With hybrid DFT (HSE06), we obtain for a Be dopant on a Zr site (BeZr) in monoclinic ZrO2 (No. 14) (total spin moment of 0 μB in the 0 charge state and 1 μB in the -1 charge state, with a metastable structure in the 0 charge state) (remark: it has rearranged away from the named sites; the same atoms are lower as another defect; one charge is never the lowest (negative U); such values missed their lab check) an effective harmonic phonon energy of the q = 0 potential energy curve in the 0/-1 configuration coordinate diagram of 60 meV and an effective harmonic phonon energy of the q = -1 potential energy curve in the 0/-1 configuration coordinate diagram of 39 meV.
With DD-r2SCAN, we obtain for the H–Y complex (H_i–Y_Hf) in m-HfO2 (M_tot = 1 μ_B at q = +1, M_tot = 0 μ_B at q = 0) (remark: such values missed their lab check) an effective harmonic phonon energy of the q = +1 potential energy curve in the +1/0 configuration coordinate diagram of 26 meV, a Franck–Condon energy EFC in final charge state 0, from the ground-state geometry of initial charge state +1 of 1.40 eV, an electron–phonon coupling strength (Huang–Rhys factor) in charge state 0, from the geometry of charge state +1 of 43, an effective harmonic phonon energy of the q = 0 potential energy curve in the +1/0 configuration coordinate diagram of 28 meV and a luminescence band width at 0 K for capture of an electron by the defect with charge +1 of 0.55 eV.
With DFT (r2SCAN), we obtain for Mg on Hf's site next to a vacancy of O in HfZrO4 (Pc) (on the O site with 2 Hf + 1 Zr neighbours at a mean 2.11 Å, net spin 1 μB at charge +1 and 0 μB at charge 0) (remark: one charge is never the lowest (negative U); such values missed their lab check) an effective harmonic phonon energy of the q = +1 potential energy curve in the +1/0 configuration coordinate diagram of 29 meV, a Franck–Condon energy EFC in final charge state 0, from the ground-state geometry of initial charge state +1 of 1.18 eV, an electron–phonon coupling strength (Huang–Rhys factor) in charge state 0, from the geometry of charge state +1 of 28, an effective harmonic phonon energy of the q = 0 potential energy curve in the +1/0 configuration coordinate diagram of 36 meV and a luminescence band width at 0 K for capture of an electron by the defect with charge +1 of 0.57 eV.